Calculated properties

Task: estimate the r2SCAN+rVV10 result for a loss peak (mostly the Si-H stretch of SiH2 bonded to three Ir; the higher in wavenumber of 2 such) in the infrared difference spectrum (after less before, reacting groups only, field normal to the surface, 20 cm-1 line width) of the step SiH3* → SiH2* + H* (earlier: SiH4 dissociates at its bond to H) on bare Ir(111) (1.0 nm² cell) (remark: not checked against measurements; one H had left the Si atom beforehand, which the equation doesn't show; the product may have lower forms).
Answer: IR intensity loss per cell (equivalent single line of the same peak height) 26 km/mol